First-principles data

SrFe12O19 in P63/mmc, neutral Fe vacancy (site 1 of 5), 64-atom cell / DFT (PBEsol) / N(E) within ~0.4 eV of E$_F$: 0.729 states/eV per atom / degree of spin polarisation around E$_F$: -70.64 % / cell spin magnetic moment: 49.99 μ_B / highest spin moment of any atom: 3.228 μ_B
TiCuAl in Amm2, neutral $\mathrm{V_{Ti}}$ (next to 5 Al, 7 Cu and 4 Ti), supercell size: 36 atoms / DFT-LDA / N(E) within ~0.4 eV of E$_F$: 0.923 states/eV per atom / degree of spin polarisation around E$_F$: -1.44 % / cell spin magnetic moment: 6.357 μ_B / highest spin moment of any atom: 0.842 μ_B